Formula, Space group, Case, Method, Result
trigonal Zn4Hg2Se3Te3, "P3m1, trigonal", "Sb_Te (site 2 of 3), 1/9 substitution", DFT-PBEsol, substitution energy 1.01 eV
cubic ordered Sc0.25In0.75N, "Pm-3m, cubic", "C_N (next to 4 In and 2 Sc), 12.5% C-doped", DFT-PBEsol, lattice constant a 4.621 Å; mean distance from the doped site to its 6 nearest neighbours 2.304 Å; change in volume per atom 1.095 %